[PET-OMAD-S (machine-learned potential)] zinc-blende AlP (#216), uniaxial ε_[111] = +2%, ε⊥ = 0: strain energy = 3.970 meV per atom, tension-positive uniaxial stress = 3.068 GPa
[GGA-PBEsol] Ta2NbN3 (tantalum niobium nitride) (#155), +3.6% biaxial strain parallel to (0001): strain energy = 63.91 meV per atom, mean biaxial stress (tension positive) = 25.26 GPa
[PET-OMAD-S+D3(BJ) (machine-learned potential)] B3 ZnO, +2% biaxial strain parallel to (001): strain energy = 2.613 meV per atom, mean biaxial stress (tension positive) = 1.716 GPa
[PET-MAD-S 1.6 (machine-learned potential)] Ruddlesden-Popper Sr2TiO4 (I4/mmm), -0.5% uniaxial strain along [001]: strain energy = 0.237 meV per atom, tension-positive uniaxial stress = -1.077 GPa